VPt12Pd3 [P4/mmm], Fe substituting for Pt (site 2 of 5), 4.17% Fe
functional: DFT-r2SCAN
spin polarisation near the Fermi level: 1.24 %
net spin moment of the cell: 10.54 μB
largest spin moment on one atom: 3.606 μB

PtNiCu₂ [I4/mmm, no. 139], cobalt-on-nickel substitution, 1/8 substitution
functional: BEEF-vdW
remark: doubtful
spin polarisation near the Fermi level: -16.47 %
net spin moment of the cell: 3.287 μB

Ta₅Mn₄Fe(110) surface [P4/mmm, no. 123], 4.3-Å-thick slab
functional: DFT-HSE06
remark: doubtful
spin polarisation near the Fermi level: -25.56 %

NiCu₃Al₂ [P3m1, no. 156], zinc-on-aluminum substitution (site 1 of 4), doped with 25% zinc
functional: DFT-PBEsol
spin polarisation near the Fermi level: -5.52 %
largest spin moment on one atom: 0.168 μB

TaWIr3Co3 [Amm2], Pd substituting for Ir (site 1 of 2), 1 in 12
functional: DFT-r2SCAN
spin polarisation near the Fermi level: -17.67 %
largest spin moment on one atom: 1.374 μB

Fe4CoPt3 [I4/mmm], (100) surface, 3.8 Å film
functional: DFT-r2SCAN
remark: doubtful
spin polarisation near the Fermi level: -63.31 %

VNi3Se4 [P-43m], Cr substituting for V, 1 in 4
functional: r2SCAN+rVV10
spin polarisation near the Fermi level: -26.58 %
net spin moment of the cell: 10.03 μB
largest spin moment on one atom: 1.474 μB

NiI₃ [R-3, no. 148]
functional: DFT (LDA)
spin polarisation near the Fermi level: 64.99 %
largest spin moment on one atom: 0.568 μB